Simulation summary

When a regular C-C bond near the SiO2/4H-SiC interface (polar faces, model 4) (1.1 Å into the 4H-SiC from interface 1, the Si face, (0001), of 4H-SiC against SiO2, total charge 0, reaction: C-C + H2O → C-OH + H-C) is calculated with r²SCAN (remark: one path at one site in one model; not checked against measurements), the activation energy of the forward reaction is 3.17 eV, the activation energy for the reverse reaction, Ea,r is 1.95 eV and the reaction energy, ΔE is 1.22 eV.
We ran HSE on an O vacancy near the interface of HfO2/SiO2 on Si(001) (0.3 Å into the Si from interface 1, the upper (001) face of Si against SiO2, total charge 0, reaction: Si-Si + H2O → Si-OH + H-Si) (remark: one path at one site in one model; the molecule starts bonded to another atom; not checked against measurements) and found that its activation energy of the forward reaction is 3.32 eV and its reaction energy, ΔE is 1.68 eV.
We ran r²SCAN on an O vacancy near the interface of HfO2 on Si(001) (1.0 Å into the amorphous HfO2 from interface 2, the lower (001) face of Si against HfO2, total charge 0, reaction: the O vacancy + H2 → 2 H on its cations) (remark: one path at one site in one model; the H2 is bound to the site; may include a change elsewhere in the stack; not checked against measurements) and found that its activation energy of the forward reaction is 0.06 eV, its activation energy for the reverse reaction, Ea,r is 1.33 eV and its reaction energy, ΔE is -1.27 eV.
When a near-interface Si dangling bond backed by three O, SiO2 on Si(110) (4.3 Å into the amorphous SiO2 from interface 2, total charge 0, reaction: Si-H + H′2 → Si-H′ + HH′) is calculated with HSE (remark: one path at one site in one model; a doubtful saddle; an unconfirmed saddle; this method missed its lab check), the activation energy of the forward reaction is 2.46 eV and the activation energy for the reverse reaction, Ea,r is 2.56 eV.
When a regular O atom near the interface of Al2O3 on cation-terminated In0.5Ga0.5As(001) (0.5 Å into the amorphous Al2O3 from interface 1, the upper cation-terminated (001) face of In0.5Ga0.5As against Al2O3, total charge +1, reaction: H in a bond of the channel → H on the interface's O) is calculated with HSE (remark: one path at one site in one model; the bonds that change differ from those named; not checked against measurements), the activation energy of the forward reaction is 0.88 eV.